compound	symmetry	case	functional	result
rhombohedral LaNiO3	-	Sc_Ni, 25% Sc	r2SCAN	electronic DOS in a window of about ±0.4 eV centered on the Fermi energy 0.135 states/eV per atom; spin polarization ratio near the Fermi energy 99.48 %; net μ_spin per cell 3 μ_B; highest spin moment of any atom 1.234 μ_B
orthorhombic PbCdSTe	Pmm2, orthorhombic	-	HSE06	computed largest spacing between adjacent energy levels near the Fermi level 0.346 eV; computed HOMO-LUMO energy gap ΔE_HL 0.346 eV
Ni6In2N	Fm-3m	Ge substituting for In, 1 in 8	PBEsol	electronic DOS in a window of about ±0.4 eV centered on the Fermi energy 0.635 states/eV per atom
YRhAu2	I-4m2	neutral Y-on-Au antisite (site 2 of 2), 32-atom cell	HSE06	electronic DOS in a window of about ±0.4 eV centered on the Fermi energy 0.308 states/eV per atom